ThFePb (P-62m) | SevenNet-0 (machine-learned potential) | maximum zone-centre vibrational frequency of the computational cell 189.6 cm^-1